Calculated properties

When an O vacancy with added NH near the interface of nitrided SiO2 on the polar faces of 4H-SiC (0.9 Å into the amorphous SiO2 from interface 1, the Si face, (0001), of 4H-SiC against nitrided SiO2) is calculated with HISS (remark: one site in one model; the passivant doesn't stay bonded at the defect; includes a wider rearrangement of the stack; not checked against measurements), the NH-radical binding energy (bound if >0), q = 0 before and after binding is 6.67 eV and the binding energy (positive if bound) relative to a free NH radical (Fermi level at mid-gap of 4H-SiC) is 6.67 eV.
We ran HSE06+D3(BJ) on an interfacial O-vacancy–NH complex at the a-HfO₂/1L-WS₂ interface (1.1 Å into the amorphous HfO2 from interface 1) (remark: one site in one model; the defect moves or rebonds away from this site; a lower structure may be missing; not checked against measurements) and found that its binding energy (positive if bound) relative to a free NH radical (Fermi level at mid-gap of monolayer WS2) is 2.75 eV and its binding energy (positive if bound) relative to a free NH radical (Fermi level at the CBM of monolayer WS2) is 4.82 eV.